Simulation summary

Formula  Symmetry  System  Functional  Magnetic moment per atom [μB/atom]
cubic MnTe  F-43m  -1.5% (111) biaxial strain  HSE06  2.50
orthorhombic MnGa2SbO8  Cmmm  -  TM  0.17
MnFeNi4Ga2  P4/mmm  +3% uniaxial strain along [001], other dimensions held  r2SCAN  1.12
trigonal IrRhCoCu  P3m1  ferromagnetic alignment  r2SCAN  0.83
trigonal Nb2Ru7Co  P3m1  -  PBEsol  0.08
orthorhombic UPb2  Cmmm  -  PBEsol  0.90
tetragonal ScCoNiGe2  I-4m2  -  OFR2  0.21
tetragonal WTi5Al2  P-4m2  -  HSE06  0.68